First-principles data

| compound | space group | system | functional | remark | calculated E_g [eV] |
|---|---|---|---|---|---|
| LaZnSi | P-6m2 | (11-20) surface, 10.4 Å film | r2SCAN | - | 0.00 |
| Cs3F2Cl | P-3m1 | (10-10) surface, 11.4 Å film | HSE06 | - | 5.35 |
| Hf3Zr2Mn | Cmmm | (100) surface, 4.9-Å-thick slab | r2SCAN | - | 0.00 |
| NbAu2 | Cmcm | (001) surface, 9.6-Å-thick slab | r2SCAN | - | 0.00 |
| ilmenite NiTiO3 | - | - | r2SCAN | not the ground state | 2.16 |
| RuO3 | P6322 | (11-20) surface, 4.7 Å film | PBEsol+DMFT | - | 0.00 |
| BaIrNiCu | R3m | - | PBEsol+SOC | - | 0.00 |
| Ag2SeO4 | Fddd | (001) surface, 12.5-Å-thick slab | r2SCAN | - | 1.14 |
| ScAuZnAl | - | (110) film, about 9 Å thick, with Li for the outermost Zn | HISS+SOC | - | 0.00 |
| CoNi4Cu3 | P3m1 | (11-20) surface, 3.7-Å-thick slab | r2SCAN | - | 0.00 |
| LaPdGe2 | Cmcm | (001) surface, 6.6 Å film | r2SCAN | - | 0.00 |
| V4Rh5 | - | (100) thin film, roughly 8 Å in thickness, a {110} face of the cubic parent, outermost rhodium substituted with iridium | HSE12 | - | 0.00 |
| K4Li2AlGaP4 | I222 | - | r2SCAN | - | 2.00 |
| HfTaSe2Te2 | C2/m | - | HISS | - | 0.00 |
| AgCu3Al3 | R3m | (11-20) surface, 6.9-Å-thick slab | r2SCAN | - | 0.00 |
| low-cristobalite BeF2 | - | (001) surface, 5.0-Å-thick slab | PBEsol | - | 7.14 |
| FeAlGe | P4/nmm | - | r2SCAN | - | 0.00 |
| Cs4H2FBr | Pmmm | - | HSEsol | - | 3.60 |
| TlHfS2F | P21/m | (010) surface, 12.7 Å film | HISS+SOC | - | 2.50 |
| MgCu5 | C2/m | (100) surface, 11.6-Å-thick slab | SG4 | - | 0.00 |
| CaCuSn | P-62m | - | PBEsol | - | 0.00 |
| SrPtH4 | Immm | (001) surface, 10.5-Å-thick slab | WC | - | 1.82 |
| PdF3 | P321 | (10-10) surface, 6.3 Å film | HSE06 | - | 0.72 |
| HfN | - | (11-20) thin film, approximately 8 Å thick, with Zr on the outermost Hf sites | HSE12 | - | 0.00 |